Crystal	Space group	Case	Theory	Remark	Result
calcium copper rhodium oxide (Ca₃CuRhO₆)	#15	neutral O interstitial (Oᵢ), 44-atom supercell	DFT-HSE06	doubtful	calculated widest gap near the Fermi level 1.404 eV
intermetallic TaRh	-	thin (001)-oriented layer, t_film ≈ 11 Å, surface ∥ parent {0001}_hex, Ir replacing the outermost Rh	mBEEF	doubtful: the cells may differ in a second way, such as a distortion that only some of them made, so their differences needn't come from the stated change	density of states within about 0.2 eV of the Fermi level 0.663 states/eV per atom
ordered LaFeGe₀.₅Si₀.₅	#99	neutral Fe interstitial (Feᵢ), 24-atom supercell	DFT-r2SCAN	-	largest shift of a host atom 0.272 Å
damiaoite (PtIn₂)	-	W at the In position (WIn), 1/16 substitution	MACE-MPA-0 (machine-learned potential)	-	substitution energy 2.41 eV
Y₈FeSb₃TeSe₃	#12	-	DFT-r2SCAN	-	volume 27.1 Å³/atom
TiSSe	-	N at the S position (NS) in a sheet, 1/12 substitution	DFT (LDA)	doubtful	work function 5.80 eV
Nb2Ni	C2/m	-	DFT-r2SCAN	-	density of states within about 0.4 eV of the Fermi level 0.836 states/eV per atom
ScAsTe(010) surface	#62	5.8 Å thin film	DFT-r2SCAN	-	mean distance to the nearest neighbour 2.756 Å; distance between the film's outermost nuclei 4.166 Å; shortest distance between two atoms 2.579 Å
cesium cadmium thallium chloride (CsCdTlCl₆)	#149	neutral Cl monovacancy (VCl), 27-atom cell, chemical potentials of the pure elements	DFT-r2SCAN	-	formation energy 1.83 eV
europium chloride (EuCl₂)	#62	-	DD-r2SCANH	-	calculated widest gap near the Fermi level 3.856 eV; calculated gap between filled and empty levels 3.856 eV; largest spin moment on one atom 6.947 μB
Ca2SiTeSe3	Amm2	-	PBEsol+D3(BJ)	doubtful: it includes the strain energy of another functional's geometry	energy of mixing from Ca2SiSe4 and Ca2SiTe4 in the Cmmm structure -23.94 meV/atom
Pb₃SSe₂	#12	-	MACE-MPA-0 (machine-learned potential)	-	volume 29.2 Å³/atom
intermetallic RhPt₂Ga₂(112̄0) surface	#164	8.2 Å thin film	PET-OMat-S (machine-learned potential)	-	surface energy 1.36 J/m2
Sr3SSe2	Immm	neutral Se vacancy, 30-atom cell, from the pure elements	PBEsol+D3	doubtful: it includes the strain energy of another functional's geometry	formation energy 5.29 eV
Ru4CuAl5	P4/m	-	DFT-HSE06	-	density of states within about 0.2 eV of the Fermi level 0.210 states/eV per atom
K2Cr3O10	P21/c	neutral O vacancy (site 4 of 10), 60-atom cell	TASK	-	calculated widest gap near the Fermi level 1.452 eV; calculated gap between filled and empty levels 0.401 eV
copper titanium telluride (Cu₄TiTe₄)	#121	P at the Te position (PTe), 1/16 substitution	r2SCAN+rVV10	-	calculated widest gap near the Fermi level 0.946 eV; calculated gap between filled and empty levels 0.000 eV
strontium lanthanum gallium oxide (SrLaGaO₄)	#107	(100) surface plane, 9.6 Å thin film	HSE12	-	ionization potential 5.57 eV
ordered LiGaSTe₀.₇₅Se₀.₂₅	#1	-	DFT-r2SCAN	-	volume 23.9 Å³/atom
platinum silver silicide (Pt₅AgSi)	#123	Ga at the Si position (GaSi), 1/4 substitution	DFT-PBEsol	-	substitution energy 1.28 eV
ordered K₀.₅Na₀.₅CuTe(112̄0) surface	#164	4.4 Å thin film	DFT-PBEsol	-	electron affinity 2.15 eV
alpha-CuInSe₂	-	Br at the Se position (BrSe), 1/16 substitution	SG4	doubtful: it includes the strain energy of another functional's geometry	substitution energy 0.85 eV
PtPS	P213	(001) surface, 5.8 Å film	DFT-r2SCAN	-	mean distance to the nearest neighbour 2.204 Å; distance between the film's outermost nuclei 3.941 Å; shortest distance between two atoms 2.139 Å
TaIrCoAl	P4mm	neutral Al vacancy, 32-atom cell	vdW-DF-cx	-	density of states within about 0.4 eV of the Fermi level 0.731 states/eV per atom